Simulation summary

Crystal, Case, Theory, Remark, "O 1s binding energy shift without final-state effects, relative to the O average in the defect-free film [eV]", Defect-induced initial-state shift in the O 1s binding energy of the same atom [eV]
amorphous 2:1:1 indium-gallium-zinc oxide, "O atom (neighbours Zn at 1.92 Å (which has 3 O), In at 2.10 Å (5 O), In at 2.12 Å (6 O); 2.68 Å from the defect) at interstitial H (charge -1; as H on metal; nearest metals Zn at 1.7 Å, Zn at 1.7 Å, In at 2.5 Å, Ga at 3.0 Å and Zn at 3.2 Å)", DFT (r2SCAN), "not checked against measurements; a learned potential made the glass; usually not the lowest form at this charge; without the cell's charged background, about 0.2 eV higher per unit of positive charge; with the core hole its sign may differ", -0.54, -0.42
amorphous Ga-Zn oxide (Ga:Zn = 1:2), "O atom (of a hydroxyl; neighbours Zn at 1.89 Å (which has 4 O), Zn at 2.13 Å (6 O); H at 0.967 Å; 0.97 Å from the defect) at interstitial H (charge -1; as a hydroxyl; nearest metals Ga at 2.3 Å, Zn at 2.3 Å, Zn at 2.4 Å, Zn at 2.6 Å and Zn at 2.7 Å)", DFT (r2SCAN), "not checked against measurements; a learned potential made the glass; metals trap two of the electrons, and in HSE06 such forms are almost never as stable as charge +1; includes a lasting rearrangement of the glass; without the cell's charged background, about 0.2 eV higher per unit of positive charge; with the core hole its sign may differ", 0.00, 0.10
amorphous InGaZnO4 quenched at 270 K/ps, "O atom (bonded to 3 In and 1 Zn; 2.73 Å from the defect) at interstitial H (charge -1; as H on metal; nearest metals In at 1.8 Å, In at 1.9 Å, In at 2.6 Å, Zn at 3.2 Å and In at 3.6 Å)", DFT (r2SCAN), "not checked against measurements; a learned potential made the glass; usually not the lowest form at this charge; without the cell's charged background, about 0.2 eV higher per unit of positive charge; with the core hole its sign may differ", 0.84, -0.02
amorphous In-Ga-Zn oxide (In:Ga:Zn = 4:2:3), "O atom (bonded to 1 In, 1 Ga and 2 Zn; 2.59 Å from the defect) at interstitial H (charge -1; as H on metal; nearest metals Zn at 1.7 Å, In at 2.0 Å, Ga at 2.5 Å, Zn at 3.0 Å and In at 3.1 Å)", DFT (r2SCAN), "not checked against measurements; a learned potential made the glass; usually not the lowest form at this charge; includes a lasting rearrangement of the glass; without the cell's charged background, about 0.2 eV higher per unit of positive charge; with the core hole its sign may differ", 0.58, -0.25